Crystal; Space group; System; Method; Calculated band gap [eV]; experimental value
ScGe2SbS5; -; 2D slab, ε = +2% along the shortest lattice translation, zero transverse strain; r2SCAN; 0.99; -
ScLaBiFeO6; R3, #146; +1.6% isotropic strain within the (0001) plane; PBE; 1.11; -
KLaSiS4; P21/m, #11; uniaxially strained by -1% along [100]; BLYP+D3(BJ); 2.73; -
ordered Cd0.75Mg0.25S; Cmmm, #65; -; HSE06@PBE; 1.10; -
CrO3 (chromium(VI) oxide); Ama2, #40; -1.2% isotropic strain within the (001) plane; HSE06; 3.33; unstrained CrO3 (Ama2): band gap = 2.0 eV
Ga4NPAs2; C2, #5; -; r2SCAN; 0.82; -
Ca2SnO4; Pbam; +3.6% shear strain between [100] and [010]; HSE06@PBE; 4.45; unstrained Ca2SnO4 (Pbam): band gap = 5.05 eV
Co2PI; P-6m2, #187; at a pressure of 15 GPa; revTPSS; 0.00; -